* Ga3InN4 (Cm), Fe_Ga: r²SCAN, against HSE06's band edges donor CTL below the CB minimum 1.75 eV, deepest defect level measured from the nearest band edge 0.43 eV
* spinel Sc2ZnO4, H_i: r²SCAN, against HSE06's band edges donor CTL below the CB minimum 0.85 eV, deepest defect level measured from the nearest band edge 0.85 eV, acceptor charge transition level referenced to the VBM 4.04 eV, formation energy of H_i⁺ at the VBM relative to H2 gas -1.65 eV
* Sn3GeO8 (Immm), In_i: a hydrogen-like model (on r²SCAN's band mass) (remark: a hydrogen-like estimate) donor CTL below the CB minimum 0.02 eV
* AgBSe2 (I-42d), Cr_B: r²SCAN, against HSE06's band edges donor CTL below the CB minimum 2.18 eV, acceptor charge transition level referenced to the VBM 1.28 eV, deepest defect level measured from the nearest band edge 1.28 eV